Q: What does r2SCAN+U give for Fe3Ge2O8 in P21/c (at 600 K)?
A: The frequency below which phonons contribute 50% of κL in 100 nm grains is 69 1/cm and the frequency below which phonons contribute 90% of κL in 100 nm grains is 162 1/cm.